Calculated properties

an intermediate of the gas-phase ligand exchange SnCl2 + BBr3 → SnBrCl + BBr2Cl, singlet, with both the old and the new bonds
functional: PW6B95-D3(BJ)//ωB97X-D3(BJ)
remark: not checked against measurements
relative enthalpy ΔH at 298 K (isolated reactants taken as zero): -41.9 kJ mol⁻¹